First-principles data

formula	symmetry	system	functional	remark	result
P21/c Hf₀.₅Zr₀.₅O₂ co-doped with 3.12% Al on the cation sublattice and 1.56% H on the anion sublattice	-	no applied stress, one SQS realization with cell contents Zr₁₆Hf₁₅AlO₆₃H	PBEsol	not checked against measurements	total energy relative to the ferroelectric orthorhombic phase (Pca21) -51.0 meV per formula unit
reaction Ni(EtCp)2* → Ni(cyclo[C(CHCH3)CHCHCHCH])(EtCp)* + H* on Al-terminated Ni2Al3(10-11)	-	-	r²SCAN+rVV10//rev-vdW-DF2	this method puts whole depositions too far uphill	ΔE of reaction with adsorbates at infinite separation -2.64 eV
amorphous Ga-Zn mixed oxide with a molar Ga-to-Zn ratio of 2:1	-	O atom (bonded to 2 Ga and 2 Zn; 2.42 Å from the defect) at interstitial H (charge -1; as H on metal; nearest metals Ga at 1.7 Å, Zn at 1.8 Å, Ga at 2.2 Å, Zn at 3.0 Å and Ga at 3.1 Å)	r²SCAN	such values missed their lab check; a learned potential made the glass; usually not the lowest form at this charge	¹⁷O C_Q -2.89 MHz; electric field gradient asymmetry parameter 0.37
NbSi2	P6222	H migration by the interstitial mechanism, no tunneling, in the slowest direction, within the (001) plane	PBEsol + harmonic transition-state theory on rescaled r²SCAN geometries and vibrations	not checked against measurements	log10 diffusivity (m²/s, T = 100 °C) -13.0; log10 diffusivity (m²/s, T = 400 °C) -10.1; log10 diffusivity (m²/s, T = 800 °C) -8.7; Arrhenius activation energy Ea of diffusion at 400 °C 0.50 eV; log₁₀[D₀/(m² s⁻¹)] at 400 °C -6.4
clean Mo(110)	-	Hf atom (bonded to 4 O, and to Mo of the surface) of intact adsorbed Hf(OtBu)4, coverage = 0.65/nm2	r²SCAN+rVV10	-	d_min(Hf–O) 1.94 Å; longest Hf–O bond length 2.17 Å; Hf–Mo(surf) bond length 2.78 Å; height h above the top non-H atom of the adsorbate-free slab 2.4 Å
Ti3SiC2	P63/mmc	Na on Si's site	r²SCAN	not checked against measurements	heat of solution of sodium (references: bulk Na and bulk Si) 2.75 eV
subsurface hydrogen occupying an interstitial position in W(110)	-	adsorbate density 10.5 H nm⁻² (6/cell), lowest-energy subsurface position of the weakest-bound atom for depths down to 2.15 Å, remaining adsorbates on the surface	rev-vdW-DF2	-	largest H-induced displacement of a host atom (all H atoms in the cell combined) 0.17 Å; host-lattice strain energy per cell due to all H atoms 0.46 eV
clean Ti(0001)	-	reaction TiCl4 → TiCl3* + Cl* (dissociative adsorption), 1.19 nm² supercell	r²SCAN+rVV10	not checked against measurements; other bonds change too; r2SCAN+rVV10's magnetism here may be an artefact	reaction energy from separated reactants to product -5.59 eV
InMe3 adsorbed on bare tetragonal W2N(001), of the β-Mo2N type	-	coverage 0.68 per nm², reacted: split into InCH3 (on W) and 2 × CH3 (on W), 2 In-C bonds opened	vdW-DF2	the surface is metastable, as it has a lower form	shortest bond from adsorbate C to surface W 2.21 Å
wurtzite AlN	P6₃mc	complex of a boron dopant on an aluminum site and a hafnium dopant on an aluminum site, global-minimum configuration found for each charge state	HSE06	not checked against measurements	formation energy relative to the unstrained crystal at -1.5% hydrostatic volume strain, defect charge 0 -33 meV; formation energy relative to the unstrained crystal at +1.5% hydrostatic volume strain, defect charge 0 31 meV; ΔE_form (-2% biaxial strain, (001) plane, q = 0) 96 meV; ΔE_form (+2% biaxial strain, (001) plane, q = 0) -124 meV; ΔE_form (-1% strain, uniaxial stress ∥ [100], q = 0, most stable orientation) -5 meV; ΔE_form (+1% strain, uniaxial stress ∥ [100], q = 0, most stable orientation) -48 meV
otherwise clean InAs(001)-β2(2×4) surface	-	reaction Cl* + H* → HCl(g) (recombinative desorption) at a threefold atom at the trench's edge and the dimer atom that it bears (In-Cl and As-H), 2.96 nm² supercell	transition-state theory on RPBE//r²SCAN+rVV10	r2SCAN+rVV10 missed its lab check on barriers	decadic logarithm of the kinetic constant for passing over the barrier, k in s⁻¹, at 400 °C 6.3; decadic logarithm of the kinetic constant for passing over the barrier, k in s⁻¹, at 550 °C 7.5; decadic logarithm of the kinetic constant for passing over the barrier, k in s⁻¹, at 700 °C 8.4
vapour-phase ligand metathesis Ru(CH₂CHCH₂)₂(1,5-C8H12) + Si₂H₆ → RuH(CH₂CHCH₂)(1,5-C8H12) + CH₂CHCH₂SiH₂SiH₃	-	cod: 1,5-cyclooctadiene	r²SCAN-D4//ωB97X-D3(BJ)	not checked against measurements	Δ‡H at 298 K (singlet PES, referenced to separated reactants) 114.3 kJ mol⁻¹
α-quartz SiO2(10-10) with 7.6 vicinal silanols per nm²	-	recoil ejection of Si(OH) from the surface, single-trajectory MD, 26.13 eV recoil of the whole Si(OH) group along the outward surface normal, 3 Si-O bonds to the surface, Si 1.35 Å below the highest atom, 1.31 nm² cell, 0 K, departing fragment including ligands taken along by the kicked atoms and excluding any that broke off	r²SCAN molecular dynamics	-	total on-site magnetic moment of the departing fragment's atoms at 5.13 fs 0.00 μ_B; total on-site magnetic moment of the departing fragment's atoms at 10.42 fs 0.00 μ_B; total on-site magnetic moment of the departing fragment's atoms at 17.06 fs 0.23 μ_B; total on-site magnetic moment of the departing fragment's atoms at 23.34 fs 0.33 μ_B; total on-site magnetic moment of the departing fragment's atoms at 32.02 fs 0.36 μ_B; total on-site magnetic moment of the departing fragment's atoms at 42.38 fs 0.38 μ_B
N2H4 adsorbed on Ir(111) precovered with 1.9 acac per nm²	-	1.61 nm² cell, acac: acetylacetonate	rev-vdW-DF2	this method missed its lab check on clean surfaces	E_ads (negative if bound) -1.59 eV
hexagonal La2O3	P-3m1	Si on La's site next to Sr on La's site, charge 0, C1 but nearly Cs symmetry, local vibrational mode: the 3rd highest of 4, mainly a stretch of O-Si	r²SCAN	its lab check passed, but had no case like this	Δω_harm (²⁸Si→³⁰Si at defect Si) -4.5 cm⁻¹
Ru(CH₂CHCHCH₂)(CO)₃ on H-precovered Ru(0001) (10.1 H/nm²)	-	supercell area of 1.59 nm²	rev-vdW-DF2	a ligand is bound by another atom than usual; the search may have missed a lower arrangement of the layer	shortest Ru-Ru bond length at the adsorbate/surface interface 2.61 Å; shortest C–Ru bond length between adsorbate and surface 1.91 Å; longest intra-adsorbate Ru-C bond length 2.28 Å; longest intra-adsorbate C-C bond length 1.45 Å; longest intra-adsorbate C-O bond length 1.26 Å; Ru–O bond length in the adsorbate 2.14 Å
the reaction Rh(CH2CHCH)* → Rh* + CH2CHCH* on Al/Rh-terminated RhAl(110) precovered with 11.9 Al per nm²	-	1.01 nm² cell	RPBE//rev-vdW-DF2	the saddle has no imaginary mode on a rigid slab; the surface itself rearranges	activation energy from the adsorbed reactant 0.34 eV; Ea of the reverse step, with the products adsorbed apart as the reference 1.03 eV
a Ge dangling bond (backed by two Si and one Ge) with B in place of the Ge near the interface of SiO2 on relaxed Si0.25Ge0.75(001)	-	1.4 Å into the Si0.25Ge0.75 from interface 1	HISS	one site in one model; not checked against measurements	passivation reaction energy (negative if exothermic) exchanging atoms with α-rhombohedral B and Ge (Fermi level at mid-gap of Si0.25Ge0.75) 0.65 eV
4H-SiC	P6₃mc	calcium dopant on a silicon site, 4H polytype, charge +1, spin 3/2, on the quasi-cubic site of Si, about Cs symmetry, nucleus: Si with 4 C at 1.83 to 1.89 Å, 3.85 Å from the atom with the most spin, mean of 4 alike	HSE06	a state with opposed spins is lower; the ground state is unsure; the isotropic part lacks core polarization	eigenvalue of A(²⁹Si) closest to zero 7.24 MHz; ²⁹Si A-tensor principal component of second-largest magnitude 7.68 MHz; largest-magnitude principal value of the ²⁹Si hyperfine tensor 7.98 MHz
adsorbed CoCl₂ reacting with adsorbed Si to give adsorbed CoCl plus adsorbed SiCl on the Si-terminated (111) surface of CoSi₂ precovered with 16.1 Si per nm²	-	supercell area of 1.12 nm²	rev-vdW-DF2	this method missed its lab check on clean surfaces' barriers; it may split as it lands; the barrier may be too low, as DFT didn't follow the whole path; DFT didn't follow the whole path	activation barrier with respect to the separately adsorbed reactants 0.29 eV
cubic Sc2O3	Ia-3	Mg on Sc's site next to Mg on Sc's site, charge 0, on the Sc site with 6 O at 2.08 to 2.16 Å and the Sc site with 6 O at 2.12 Å	r²SCAN	-	net Bader charge of one scandium atom located 3.6 Å from the centre of the defect 2.08 e; q_Bader(O) averaged over 2 atoms 3.7 Å from the defect center -1.42 e; net Bader charge of one oxygen atom located 3.9 Å from the centre of the defect -1.41 e; net Bader charge of one scandium atom located 4.3 Å from the centre of the defect 2.07 e; net Bader charge of one scandium atom located 4.5 Å from the centre of the defect 2.07 e
isolated Al(ads) at step B (triangular microfacet) of Mg(0001)	-	-	r²SCAN+rVV10	this method missed its lab check on metal adatoms; the adatom is metastable, as it's lower once it enters or rearranges the surface	E_ads at the step foot (vs. free atom, negative = bound) -3.168 eV
amorphous In-Ga-Zn oxide (In:Ga:Zn = 3:1:1)	-	O atom (bonded to 3 In; 2.67 Å from the defect) at an O vacancy holding one H (charge -1; as H on metal; the missing O was bonded to 4 In; nearest metals In at 2.1 Å, In at 2.1 Å, In at 2.5 Å, In at 2.6 Å and In at 2.8 Å)	r²SCAN	such values missed their lab check; a learned potential made the glass; it may ionize in a larger cell; metals trap two of the electrons, and in HSE06 such forms are almost never as stable as charge +1	¹⁷O C_Q 4.62 MHz; electric field gradient asymmetry parameter 0.59
product complex for the gas-phase protonolysis reaction Si(NH₂)₃(OCH₃) + NH₃ → Si(NH₂)₄ + CH₃OH	-	spin multiplicity 1	r²SCAN-D4//ωB97X-D3(BJ)	not checked against measurements	ΔH(298 K) relative to separated reactants 19.0 kJ mol⁻¹